Computed values

substitutional As on the Si sublattice at the (211) twin boundary in C11b MoSi2, substitutional at a Si site 2.0 Å from the GB plane, one solute per 0.85 nm² by r2SCAN meta-GGA (remark: not checked against measurements) → E_seg vs. substitutional solute in bulk MoSi2 (E_seg < 0: segregation favored) 0.07 eV